Bi₂O₂(C₂O₄) (I4̄2m, tetragonal) | rev-vdW-DF2 | net magnetic moment μ: 0.00 μB/atom
Ge₄Se (Immm, orthorhombic) | r2SCAN | net magnetic moment μ: 0.00 μB/atom